{"formula": "Nb₄C₃", "sg": "C2/m", "xc": "rVV10", "remark": "doubtful: it includes the strain energy of another functional's geometry", "E_form [eV per atom]": -0.5}